First-principles data

| formula | space group | system | method | computed band gap [eV] |
|---|---|---|---|---|
| Cr1 K1 Li1 O4 | I-4 | +1% biaxial strain in the (001) plane | hybrid DFT (HSE06) | 4.59 |